H-terminated Si(110) except at the reaction site, reaction H2O(g) → OH* + H* (dissociative adsorption) at two bonded surface atoms (bare Si and bare Si), lateral cell area of 1.25 nm²; transition-state theory on RPBE//r²SCAN+rVV10 (remark: r2SCAN+rVV10 missed its lab check on barriers); log10(k/s⁻¹) from the adsorbed state at 800 °C: 11.0
otherwise clean Si(111)-2×2 with adatoms, reaction H* + H* → H2(g) (recombinative desorption) at an adatom and the nearest rest atom (Si-H and Ge-H), 1.54 nm² cell; transition-state theory on RPBE//r²SCAN+rVV10 (remark: r2SCAN+rVV10 missed its lab check on barriers); log10 k (k in s⁻¹) at 400 °C: -0.3; log10 k (k in s⁻¹) at 600 °C: 2.9; log10 k (k in s⁻¹) at 800 °C: 4.9; log10 k (k in s⁻¹) at 1000 °C: 6.3